Simulation summary

the reactant complex of the gas-phase ligand exchange SiH2Br2 + AlH3 → SiH3Br + AlH2Br, singlet
functional: PBE0-D3(BJ)//ωB97X-D3(BJ)
remark: not checked against measurements
ΔH_298 with respect to the isolated reactants: -39.8 kJ/mol

a-InGaZnO (In:Ga:Zn = 3:1:1), Zn atom (bonded to 4 O at 1.93 to 2.05 Å), defect-free, quenched sample 7
functional: LAK on r2SCAN geometries
remark: such values missed their lab check; a learned potential made the glass
⁶⁷Zn quadrupolar coupling constant C_Q: -20.0 MHz

m-HfO2, Y-Nb pair (YHf–NbHf), charge +1, spin 1/2, about C1 symmetry, nucleus: O with 3 Hf at 2.03 to 2.16 Å, 2.74 Å from the atom with the most spin
functional: r2SCAN on HSE06 geometries
remark: in a test radical the isotropic part was over 25% off the all-electron value
isotropic part of the ¹⁷O hyperfine tensor: -14.1 MHz
anisotropic ¹⁷O hyperfine coupling constant b (A∥ = a + 2b): -13.6 MHz

a C dangling bond (backed by three Si) near the interface of SiO2 on the polar faces of 4H-SiC, 0.8 Å into the 4H-SiC from interface 2, the C face, (000-1), of 4H-SiC against SiO2, total charge 0, reaction: C-H + HCl → C-Cl + H2
functional: r2SCAN meta-GGA
remark: one path at one site in one model; an end point may not be fully relaxed; the products have a lower arrangement; not checked against measurements
ΔE of the final state (reference: passivated site alone at q = 0 and free HCl): 4.94 eV

melt-quenched amorphous InGaZnO4 (quench rate 3 K/ps), O atom (neighbours Ga at 1.88 Å (which has 4 O), Ga at 2.03 Å (5 O), In at 2.12 Å (5 O); 2.09 Å from the defect) at an O vacancy (charge +2; the missing O was bonded to 1 In, 1 Ga and 2 Zn; nearest metals Ga at 1.9 Å, In at 2.1 Å, Zn at 2.5 Å, Zn at 2.5 Å and In at 3.7 Å), 1 eV broadening, energy scale calibrated to ZnO's measured peak
functional: LAK with a full core hole on r2SCAN geometries
remark: such values missed their lab check; a learned potential made the glass
onset energy of the oxygen K-edge NEXAFS spectrum at the 0.25 Mb level: 531.66 eV
intensity-weighted mean energy of the O K-edge absorption (528–548 eV): 538.71 eV
energy of the 1st of 2 peaks in the oxygen K-edge X-ray absorption spectrum: 533.6 eV
hν at the 2nd of 2 O K-edge absorption maxima: 543.1 eV

O vacancy with added H and Cl near the interface of SiO2 on Si0.75Ge0.25(001) strained to Si, 0.3 Å into the Si0.75Ge0.25 from interface 1
functional: HSE06 hybrid DFT
remark: one site in one model; shallow levels aren't counted
charge state stable throughout the band gap of Si0.75Ge0.25: 0.00 e

bare Mo(110), surface Mo atom (bonded to 10 Mo, and to 2 C and Ru of the adsorbate; 0.2 Å above the adsorbate-free surface's top heavy atom) beside intact adsorbed RuCp2, coverage 0.89 per nm²
functional: r2SCAN on r2SCAN+rVV10 geometries
remark: partly dissociated, with a bond stretched by over 18%
ground-state QTAIM charge of Mo: 0.48 e
Q_Bader of Mo (final state, incl. core-hole charge): 0.00 e

HF2⁻-mediated Si–Ge bond scission in the SiGe model cluster Si(GeH3)(OH)2-GeH3 in water, 2 further explicit waters, etchant at 1 mol/L, associative path
functional: LC-ωPBE-D3(BJ)/SMD//B3LYP-D4
remark: this method missed its lab check; the change with temperature is unreliable; ωB97M-V's barriers for Ge and SiGe are far above those from measured etch rates
lg(k/s⁻¹) per bond from Eyring theory at 80 °C and c(etchant) = 1 mol/L: 2.7

the reaction SiCl2N(CH3)2* → SiClN(CH3)2* + Cl* on Si/Ti-terminated Ti5Si3(0001)
functional: optB88-vdW//rev-vdW-DF2
remark: the same calculation in rev-vdW-DF2 missed its lab check; the program warned about an electronic state; the barrier may be too low, as DFT didn't follow the whole path
E_TS − E_IS, with the adsorbed reactant as initial state: 0.92 eV

amorphous indium-gallium oxide (2:1 In:Ga), In atom (neighbours O at 2.10, 2.11, 2.17, 2.27 and 2.35 Å; H at 1.89 Å; nearest metal Ga at 3.16 Å; 1.89 Å from the defect) at an O vacancy holding one H (charge +1; as H on metal; the missing O was bonded to 3 In and 1 Ga; nearest metals In at 2.2 Å, In at 2.2 Å, In at 2.2 Å, Ga at 2.3 Å and Ga at 4.0 Å)
functional: HSE06 on r2SCAN geometries
remark: such values missed their lab check, which had only other elements; a learned potential made the glass; the sign means little, as η is near 1
QCC C_Q for In-115: -181 MHz
η_Q: 0.92

supported Mg_5 cluster on bare TiC(100), lowest heaped or upright form
functional: r2SCAN+rVV10
minimum Mg–Mg distance within the cluster: 2.86 Å
min. distance to a surface carbon atom: 2.15 Å
μ_spin(cluster), Hirshfeld: 0.0 μ_B
E_adh (vs. isolated cluster at its as-adsorbed geometry, positive if bound): 6.76 eV

zinc-blende SeZn (F-43m, #216), H-vacancy pair (H_i–V_Zn), charge -1, atom: Se with 1 H at 1.48 Å and 3 Zn at 2.50 to 2.51 Å, 1.5 Å from the defect
functional: HSE06 ΔSCF on r2SCAN geometries
remark: such values missed their lab check, which had only other elements
Se 3d BE shift vs. pristine crystal: 0.67 eV

ZrSi2 (Cmcm), Ar trapped at a vacancy of Si, the lowest of the inequivalent Si sites
functional: RPBE on rescaled r2SCAN geometries
remark: not checked against measurements; includes the vacancy's move to another kind of site
log10 of the vacancy-to-host-atom ratio at which half of the argon is trapped at 100 °C: -49.0
log10 of the vacancy-to-host-atom ratio at which half of the argon is trapped at 400 °C: -27.3
log10 of the vacancy-to-host-atom ratio at which half of the argon is trapped at 800 °C: -17.3

amorphous gallium-zinc oxide (1:2 Ga:Zn), 11 O atoms (those within 4 Å of the defect) at an O vacancy (charge 0; the missing O was bonded to 1 Ga and 3 Zn; nearest metals Ga at 1.4 Å, Zn at 1.6 Å, Zn at 2.2 Å, Zn at 2.3 Å and Zn at 3.2 Å)
functional: r2SCAN meta-GGA
remark: not checked against measurements; a learned potential made the glass
average initial-state O 1s BE shift vs. the same atoms in the defect-free cell: 0.04 eV

bare CoSi2(111), ending in a Si-Co-Si trilayer, ordered monolayer of the amine C6H7N (R-NH2 → RNH2*, R = phenyl), 4.1 molecules per nm², 2 per cell
functional: rev-vdW-DF2
remark: this kind of calculation missed its lab check; such changes were mostly too negative; not every molecule is bonded to the surface
overlayer-induced change in work function ΔW: -1.95 eV

clean Cu2O(111), Cl atom (in Cl3Si; bonded to Si, and to Cu of the surface) of reacted SiCl4 (split into Cl3Si (on Cu and O) and Cl (on Cu)), coverage 0.81 per nm²
functional: r2SCAN+rVV10
remark: another termination may be more stable; the surface is metastable, as it has a lower form; includes a rearrangement of the slab; other products may be lower
bond distance R(Cl–Si): 2.12 Å
Cl–Cu(surf) bond length: 2.24 Å
height relative to the topmost heavy atom of the surface before adsorption: 1.5 Å